DFT results

Within HSE06 hybrid DFT, orthorhombic SnPd5Mg6 (Immm) is found to have a density of states within about 0.4 eV of the Fermi energy of 0.272 states/eV per atom.